We ran PET-OMat-S (machine-learned potential) on Hg₂ZnTe₃ (mercury zinc telluride) (Imm2) and found that its mean atomic volume is 34.3 Å^3/atom. When the (112̄0) face of SnSi₅ (tin silicide) (P3m1) (slab thickness 6.0 Å, H-passivated) is calculated with PBEsol, the surface energy referenced to the bulk and molecular H₂ is 0.124 J m-2. When a (100) thin film of RuO₂ (ruthenium oxide) (about 11 Å thick, with selenium in place of the outermost oxygen) is calculated with PBE, the workfunction is 5.10 eV. We ran HSE03 on a neutral Mo_W center in WMoSe₂Te₂ (P6̄m2) ((0001) biaxial strain ε = -0.75% (indexed on the ordered crystal's axes), 24 atoms per cell) (remark: doubtful: the step to a band edge, which was taken from another method's bands, may not hold here) and found that its calculated maximum gap around the Fermi energy is 0.807 eV and its calculated energy gap between occupied and unoccupied states is 0.807 eV.